DFT results

| compound | space group | case | theory | remark | result |
|---|---|---|---|---|---|
| HfGe$_{2}$Si$_{3}$N$_{8}$ | C2/m | Ga$_{Si}$ (6-fold site), site fraction 1/6 | HSE06 hybrid DFT | - | theoretical largest energy gap near the Fermi level 2.149 eV; theoretical E$_{LUMO}$ − E$_{HOMO}$ 0.000 eV; total magnetization of the cell 1 μB; maximum local spin moment 0.190 μB |
| Zn$_{4}$Cd$_{2}$S$_{3}$Te$_{3}$ | P3m1 | V$_{S}^{×}$ (next to 4 Zn), relative to the pure elements, supercell of 48 atoms | HSE06 hybrid DFT | doubtful: it includes the strain energy of another functional's geometry | energy of formation 3.40 eV |
| Ga$_{2}$AuLa | R$\bar{3}$m | Si$_{Ga}$, site fraction 1/16 | vdW-DF-cx | - | density of states within about 0.4 eV of the Fermi energy 0.465 states/eV per atom |
| Hg$_{3}$STe$_{2}$ | Imm2 | (010) surface plane, 13.4 Å thin film | DFT (PBEsol) | - | CBM depth below vacuum 4.72 eV |
| In$_{4}$P$_{3}$As | R3m | - | r2SCAN meta-GGA | - | theoretical energy gap 0.68 eV |
| Ga$_{2}$NAs | Pmc2$_{1}$ | As$_{Ga}^{×}$ (site 2 of 2), supercell size: 32 atoms | DFT-LDA | - | density of states within about 0.4 eV of the Fermi energy 0.041 states/eV per atom |
| NiBa$_{2}$Ge | R3m | - | HSE06 hybrid DFT | - | theoretical energy gap 0.00 eV |
| PtSn$_{4}$S$_{5}$Se$_{5}$ | Cm | free-standing 2D crystal, 1L | optPBE-vdW | doubtful: it includes the strain energy of another functional's geometry | formation energy from the elements -0.33 eV per atom |
| BaN6 | P21/m | (010) surface, 10.8 Å film | HSE06 hybrid DFT | - | mean nearest-neighbour distance 1.395 angstrom; extent of the slab's atomic coordinates along the surface normal 9.437 angstrom; shortest interatomic contact 1.150 angstrom |
| Rb2KAt3 | P-3m1 | neutral At vacancy (next to 3 K and 3 Rb), 24-atom cell | DFT-LDA | doubtful | total magnetization of the cell 0.000 μB; maximum local spin moment 0.000 μB |
| Rh$_{2}$LaSi$_{2}$N | I4/mmm | P$_{N}$, site fraction 1/5 | r2SCAN meta-GGA | - | ΔE$_{sub}$ 2.08 eV |
| VGaO3 | P63/mmc | In substituting for Ga, 1 in 8 | r2SCAN0 | - | total magnetization of the cell 16 μB; maximum local spin moment 1.908 μB |
| Pt8Te | I4/mmm | (001) surface, 7.9 Å film | mBEEF | - | theoretical energy gap 0.00 eV |
| Bi$_{2}$GaZr$_{6}$ | P$\bar{6}$2m | - | HSE12s | - | density of states within about 0.4 eV of the Fermi energy 0.337 states/eV per atom |
| SrAg5Al7 | Cm | - | DFT (PBEsol) | - | density of states within about 0.4 eV of the Fermi energy 0.258 states/eV per atom |
| YBiO3 | R-3 | - | DFT (PBEsol) | - | formation energy from the elements -2.42 eV per atom |
| Ga$_{2}$V$_{8}$C$_{3}$N$_{3}$ | P$\bar{3}$m1 | - | DFT-LDA | doubtful: it includes the strain energy of another functional's geometry | formation energy from the elements -0.93 eV per atom |
| NbTa$_{3}$O$_{10}$ | Cm | N$_{O}$ (site 8 of 8), 10% N-doped | LAK | - | total magnetization of the cell 1 μB; maximum local spin moment 0.563 μB |
| Al$_{3}$PdSr | I4mm | (100) surface plane, 10.8 Å thin film | r2SCAN+rVV10 | doubtful | density of states within about 0.2 eV of the Fermi energy 0.512 states/eV per atom |
| BaGa | R-3m | neutral O interstitial, 28-atom cell | DFT-LDA | - | theoretical E$_{LUMO}$ − E$_{HOMO}$ 0.000 eV |
| ZnAg$_{4}$Mg$_{5}$ | P4/mmm | - | MGGAC | - | density of states within about 0.2 eV of the Fermi energy 0.241 states/eV per atom |
| Hf$_{2}$PSe$_{2}$ | R$\bar{3}$m | Mo$_{Hf}$, site fraction 1/14 | vdW-DF3-opt1 | - | density of states within about 0.4 eV of the Fermi energy 0.275 states/eV per atom |
| ThNa$_{2}$K$_{2}$O$_{4}$ | C2/m | (001) surface plane, 14.2 Å thin film | r2SCAN+D3(BJ)-ATM | - | ionization potential 2.81 eV |
| ZnMgO$_{2}$ | - | (001) surface slab, ~12 Å slab cut parallel to the {110} planes of the cubic parent structure | DFT-LDA | - | theoretical energy gap 1.18 eV |
| Cu$_{2}$AgNi | R$\bar{3}$m | - | PET-OMat-S (machine-learned potential) | - | G$_{H}$ 47.12 GPa; E$_{Hill}$ 126.8 GPa; elastic modulus C$_{11}$ 221.3 GPa; elastic modulus C$_{12}$ 108.0 GPa; elastic modulus C$_{13}$ 87.28 GPa; elastic modulus C$_{33}$ 220.4 GPa |
| SnRh$_{6}$Mo | P4/mmm | Bi$_{Sn}$, site fraction 1/4 | r2SCAN meta-GGA | - | density of states within about 0.4 eV of the Fermi energy 0.657 states/eV per atom |
| HgMgTe$_{2}$ | I$\bar{4}$2d | (110) surface plane, 9.1 Å thin film | r2SCAN+D3(BJ) | - | ionization potential 5.61 eV |
| Bi$_{3}$SbTe$_{2}$ | C2/c | - | DFT (PBEsol) | - | density of states within about 0.4 eV of the Fermi energy 0.589 states/eV per atom |
| SrS$_{3}$ (strontium trisulfide) | P$\bar{4}$2$_{1}$m | (100) surface plane, 6.7 Å thin film | r2SCAN meta-GGA | - | theoretical energy gap 1.72 eV |
| Al$_{2}$Ga$_{5}$ScN$_{8}$ | Cm | V$_{N}^{×}$ (site 4 of 8), supercell size: 32 atoms | r2SCAN meta-GGA | doubtful: a missing or small moment may come from starting with too little spin, or none | theoretical largest energy gap near the Fermi level 1.908 eV; theoretical E$_{LUMO}$ − E$_{HOMO}$ 0.000 eV |
| GeS$_{2}$ (germanium disulfide) | I$\bar{4}$2d | Li$_{Ge}$, site fraction 1/10 | r2SCAN meta-GGA | - | cell length a 5.513 angstrom; c 9.379 angstrom; average bond length at the dopant site (4 nearest neighbors) 2.420 angstrom; change in average atomic volume -1.520 % |
| GeS3Zn | R-3, No. 148 | - | TASK | - | theoretical energy gap 1.85 eV |